Calculated properties

| Formula | System | Functional | Remark | Result |
|---|---|---|---|---|
| the gas-phase dissociative electron attachment e⁻ + Mo(allyl)(CO) → Mo(CO) + allyl⁻ | - | CCSD(T)//ωB97X-D3(BJ) | not checked against measurements; some of this molecule's thresholds have a large triples correction; a ground state's spin is unsure | thermochemical threshold at 0 K 2.65 eV |
| doubly H-occupied O vacancy in amorphous indium zinc oxide (In/Zn = 5/1) | - | HSE06 (relaxed in HSE06) | a learned potential made the glass; not checked against measurements; the RPA puts such levels lower in energy | standard deviation of the (+2/0) charge transition level over sites 0.18 eV |
| CH3C(C)C(C)CH3 adsorbate on Ru(0001) | - | rev-vdW-DF2 | - | net Bader charge of the adsorbate -0.92 e; change in work function due to adsorption of one adsorbate per 1.02 nm² -0.65 eV; harmonic ν_max of the adsorbate 3026 1/cm |
| bare Cu(100) | ordered monolayer of the phosphonic acid C12H27O3P (R-PO(OH)2 → RPO3* + H2, R = dodecyl) | r2SCAN+rVV10 on rev-vdW-DF2 geometries | this kind of calculation missed its lab check | surface density that minimises the energy per adsorbed molecule (3.94, 4.51 and 5.26 compared) 3.94 molecules/nm² |